DFT results

| crystal | space group | system | theory | remark | result |
|---|---|---|---|---|---|
| aluminum nitride | F-43m | Li in an interstitial site at the intrinsic (111) stacking fault, charge state +1 | PBEsol on rescaled r²SCAN geometries (VASP) | not checked against measurements; uncertain by about 0.02 eV from the potential step across the fault | minimum segregation energy over sites in the planar fault, for the side of the polar fault on which the defect has the lower energy, negative if bound to the fault 0.477 eV; minimum segregation energy over sites near the planar fault, for the side of the polar fault on which the defect has the lower energy, negative if bound to the fault 0.003 eV |
| one Sn atom filling a monovacancy 2.2 Å beneath the Ti(0001) surface | - | - | RPBE on rescaled rev-vdW-DF2 geometries | the same calculation in rev-vdW-DF2 missed its lab check on pure metals; magnetic, but relaxed without spin; reference state: magnetic, but relaxed without spin | segregation energy E_seg with respect to the same type of site at a depth of 4.5 Å (negative if this site is favoured) 0.37 eV |
| osmium | P6_3/mmc | Y_Os at the (0001) I2 stacking fault | DFT (r2SCAN) | not checked against measurements | segregation energy at the site closest to the fault plane (negative = bound) -1.241 eV |
| SiC | P63mc | interstitial Li at the single Shockley stacking fault (4,2) on (0001), 6H polytype, Zhdanov numbers counted towards the Si face, charge +1 | PBEsol on r²SCAN geometries | not checked against measurements | ΔE_seg, lowest-energy site close to the fault middle, measured from the energetically favoured side of the polar fault, negative when bound 0.000 eV |
| Hf_Sc defect in the topmost plane of the Sc-terminated (010) surface of ScSi | - | c < a < b setting | r²SCAN+rVV10 on rescaled rev-vdW-DF2 geometries | the same calculation in rev-vdW-DF2 missed its lab check on pure metals; run without spin, though it may be magnetic; reference state: run without spin, though it may be magnetic | segregation energy E_seg with respect to the same type of site at a depth of 4.8 Å (negative if this site is favoured) 0.78 eV |
| ZrN | Fm-3m | Nb on Zr's site at the coherent twin boundary through the cations on (111) | PBEsol on r²SCAN geometries | not checked against measurements; the reference site may not be converged | segregation energy at the site closest to the fault plane (negative = bound) -0.081 eV |
| Pt in place of one Al atom 2.9 Å below the Al-terminated NiAl(100) surface | - | - | rev-vdW-DF2 | this method missed its lab check on pure metals | segregation energy E_seg with respect to the same type of site at a depth of 5.7 Å (negative if this site is favoured) -0.60 eV |